Computed values

According to optB88-vdW//rev-vdW-DF2, the elementary step *(CH₃)₃CNH₂ → *CH₃C(CH₂)(CH₃)NH₂ + *H on Ru(0001) in the presence of 1.9 adsorbed MeCp per nm² (cell cross-section 1.59 nm^2) (remark: the same calculation in rev-vdW-DF2 missed its lab check on clean surfaces' barriers) has an E_a from the adsorbed reactant of 0.82 eV.